Q: What does PET-OMat-S+D3(BJ) (machine-learned potential) give for SrCdAsI in R-3m?
A: The elastic constant C44 is 8.96 GPa and the Poisson's ratio (Hill average) is 0.266.